Computed values

Calculations on SrRhZn in P4/nmm with DFT (r2SCAN) yield a resistivity times mean free path, ρλ (along c) of 38.32 10⁻¹⁶ Ω m².
With DFT-PBEsol, we obtain for Ti$_3$WZn$_2$ in P4/mmm (in the Ti$_3$WAl$_2$ lattice) a resistivity times mean free path, ρλ (along c) of 29.07 10⁻¹⁶ Ω m².